DFT results

a Ga dangling bond (backed by three N) near the interface of SiO2 on the polar faces of Al0.25Ga0.75N (0.6 Å into the Al0.25Ga0.75N from interface 1, the metal face, (0001), of Al0.25Ga0.75N against SiO2, total charge 0, reaction: among the atoms of Ga-H + HF, a step that breaks Ga-H and F-H and forms Al-F and H-H) was studied in RPBE + transition-state theory with a kT/h prefactor (remark: one path at one site in one model; a more direct path may be much lower; an end point may not be fully relaxed; not checked against measurements), where its log10 of the ZPE-corrected reverse rate constant in s⁻¹ at 125 °C equals 3.8 and its log10 of the ZPE-corrected reverse rate constant in s⁻¹ at 400 °C equals 7.8. an O vacancy near the interface of amorphous HfO2 on amorphous SiO2 (model 2) (1.2 Å into the amorphous SiO2 from interface 1, total charge 0, reaction: Si-Si + H2 → Si-H + H-Si) was studied in r2SCAN+rVV10 + transition-state theory with a kT/h prefactor (remark: one path at one site in one model; an end point may not be fully relaxed; may include a change elsewhere in the stack; the products have a lower arrangement; not checked against measurements), where its log10 of the ZPE-corrected reverse rate constant in s⁻¹ at 125 °C equals -10.5 and its log10 of the ZPE-corrected reverse rate constant in s⁻¹ at 400 °C equals -0.7.